Calculated properties

V4FeSe4 (space group I4/m) / GGA-PBEsol / total magnetic moment per atom 0.16 μB per atom
Ag8Cu (space group C2/m) / PET-OMat-S (machine-learned potential) / volume 17.2 Å³/atom
Nb4W2CoCu (space group R-3m) / SevenNet-0 (machine-learned potential) / formation energy from the elements 0.03 eV/atom
Mn5PtPdNi3 (space group Amm2) / r²SCAN / formation energy from the elements -0.38 eV/atom
Ti4ZnRh (space group P4/nmm), -1.5% [110] uniaxial strain / PET-OMAD-S (machine-learned potential) / strain energy 1.259 meV per atom / uniaxial stress (tension positive) -1.718 GPa
ordered CaMgSi0.5Ge0.5 (space group P2_1/m) / HSE / theoretical density 2.756 g/cm^3 / mean nearest-neighbor separation 2.864 Å
LaTlSeTe (space group R3m) / GGA-PBEsol / low-frequency dielectric constant 20.3
BeTiIrAl (space group F-43m) / B1WC / calculated Eg 1.56 eV
Hf6CoSe2 (space group P-62m), +2.4% [1-100] uniaxial strain / r²SCAN / mean transverse strain ε_trans -0.672 %
GeI3 (space group R-3), at 2 GPa / PBE0 / calculated Eg^dir 3.442 eV
ordered Ta3Te1.5S0.5 (space group Amm2), at 4 GPa / r2SCAN+D3(BJ) / volume 20.2 Å³/atom
Gd2Pd6In (space group P-3m1), +1.5% [0001] uniaxial strain / r²SCAN / calculated Eg 0.00 eV